Computed values

With DFT-r2SCAN, we obtain for Th2HfTaON5 (Pc) a density of 11.16 g/cm^3, an energy above the convex hull of competing phases of 31 meV atom⁻¹ and a cohesion energy of 7.42 eV per atom.